According to r2SCAN+rVV10, near-interface V_O, a-Al2O3 on bixbyite In2O3(001) (0.0 Å into the amorphous Al2O3 from interface 2, total charge 0, reaction: the O vacancy + H2 → 2 H on its cations) (remark: one path at one site in one model; not checked against measurements) has an Ea (forward) of 0.30 eV, a reverse activation energy of 0.67 eV and a reaction energy ΔEr (EFS − EIS) of -0.37 eV.
According to r2SCAN+rVV10, a regular Al-O bond near the interface of Al2O3 on Ga-terminated GaAs(001) (1.2 Å into the amorphous Al2O3 from interface 1, the upper cation-terminated (001) face of GaAs against Al2O3, total charge 0, reaction: Al-O + H2 → Al-H + H-O) (remark: one path at one site in one model; not checked against measurements) has an Ea (forward) of 0.77 eV, a reverse activation energy of 0.25 eV and a reaction energy ΔEr (EFS − EIS) of 0.53 eV.
At the DFT-r2SCAN level, a dangling bond on an N atom bonded to three Ga, near Si3N4/polar-GaN interfaces (0.9 Å into the GaN from interface 2, the N face, (000-1), of GaN against Si3N4, total charge 0, reaction: N• + H2 → N-H + H) (remark: one path at one site in one model; the released atom ends up bonded, not free; the start is hardly a minimum; not checked against measurements) shows an Ea (forward) of 0.01 eV and a reaction energy ΔEr (EFS − EIS) of -1.07 eV.
According to DFT-HSE06, an O vacancy near the interface of orthorhombic Hf0.5Zr0.5O2(100) on amorphous SiO2 (0.3 Å into the orthorhombic Hf0.5Zr0.5O2 from interface 2, total charge +1, reaction: H in the O vacancy → the vacancy + H on a nearby anion) (remark: one path at one site in one model; not checked against measurements) has an Ea (forward) of 2.15 eV, a reverse activation energy of 1.16 eV and a reaction energy ΔEr (EFS − EIS) of 0.99 eV.
According to HISS, a vacant S site near the amorphous HfO2/monolayer MoS2 interface (1.5 Å into the monolayer MoS2 from interface 1, total charge 0, reaction: the S vacancy + H2 → 2 H on its cations) (remark: one path at one site in one model; a lower spin state wasn't relaxed; not checked against measurements) has an Ea (forward) of 0.14 eV, a reverse activation energy of 0.83 eV and a reaction energy ΔEr (EFS − EIS) of -0.69 eV.
According to DFT-HSE06, threefold-coordinated Si atom bonded to two N and one O, close to the Si4O5N2/Si(001) interface (1.9 Å into the amorphous Si4O5N2 from interface 1, total charge 0, reaction: Si-H + H2O → Si-OH + H2) (remark: one path at one site in one model; not checked against measurements) has an Ea (forward) of 1.91 eV, a reverse activation energy of 2.43 eV and a reaction energy ΔEr (EFS − EIS) of -0.52 eV.
At the DFT-HSE06 level, a Ga DB backed by three N atoms near the interface of SiO2 with the polar faces of Al0.25Ga0.75N (0.6 Å into the Al0.25Ga0.75N from interface 1, the metal face, (0001), of Al0.25Ga0.75N against SiO2, total charge 0, reaction: Ga• + HCl → Ga-Cl + H) (remark: one path at one site in one model; the released atom ends up bonded, not free; an end point may not be fully relaxed; may include a change elsewhere in the stack; more than one step, with one saddle converged; the path dips below its start; not checked against measurements) shows an Ea (forward) of 0.34 eV.
According to DFT-HSE06, a Ge dangling bond (backed by two Ge and one Si) near the interface of SiO2 on relaxed Si0.25Ge0.75(001) (0.5 Å into the Si0.25Ge0.75 from interface 2, total charge 0, reaction: Ge• + H2 → Ge-H + H) (remark: one path at one site in one model; the released atom ends up bonded, not free; more than one step, with one saddle converged; this method missed its lab check) has an Ea (forward) of 1.44 eV.